First-principles data

copper magnesium tin sulfide (#31)
functional: r²SCAN
volume: 21 Å³ per atom

cubic rubidium tribromoplumbate (#221)
functional: r2SCAN+rVV10
net magnetic moment: 0.0 μB per atom

Rb2SnF6 (P-3m1)
functional: r²SCAN
net magnetic moment: 0.0 μB per atom